Computed values

compound, system, method, remark, result
InGaZnO4 quenched into the amorphous state at 3 K ps⁻¹, "O atom (bonded to 2 In and 2 Zn at 1.99 to 2.15 Å), pristine, quenched model 7", LAK on r2SCAN geometries, such values missed their lab check; a learned potential made the glass, NQCC C_Q for ¹⁷O 2.42 MHz
amorphous In-Ga-O with In:Ga = 3:1, "O atom (bonded to 2 In and 1 Ga at 1.83 to 2.19 Å), pristine, quenched model 1", r²SCAN, such values missed their lab check; a learned potential made the glass, NQCC C_Q for ¹⁷O 4.88 MHz; EFG tensor asymmetry 0.39
a-InGaZnO (In:Ga:Zn = 3:1:2), "O atom (bonded to 3 In and 1 Ga; 2.68 Å from the defect) at an O vacancy holding one H (charge +1; as H on metal; the missing O was bonded to 2 In, 1 Ga and 1 Zn; nearest metals Zn at 1.8 Å, In at 2.0 Å, In at 2.1 Å, Ga at 2.8 Å and Ga at 3.5 Å)", r²SCAN, such values missed their lab check; a learned potential made the glass, NQCC C_Q for ¹⁷O 3.62 MHz; EFG tensor asymmetry 0.62
a-InGaZnO (In:Ga:Zn = 2:1:1), "O atom (bonded to 2 In, 1 Ga and 1 Zn; 3.89 Å from the defect) at interstitial H (charge -1; as H on metal; nearest metals In at 1.8 Å, Zn at 2.0 Å, In at 2.8 Å, In at 2.9 Å and Ga at 2.9 Å)", HSE06 on r2SCAN geometries, such values missed their lab check; a learned potential made the glass; usually not the lowest form at this charge, NQCC C_Q for ¹⁷O 2.79 MHz